(110) facet of MgF2, ligand transfer F* + HCOOH → HCOO* + HF, which hands HCOO to a top Mg atom (originally bonded to 5 F), 1.58 nm² slab cell by r²SCAN+rVV10 -> r(O-Mg) at the TS, bond formed 2.12 Å, r(H-F) at the TS, bond formed 1.69 Å, hydrogen-oxygen distance in the transition-state geometry, for the bond that breaks 0.99 Å, ν_imag of the transition state (lower bound) 83 cm^-1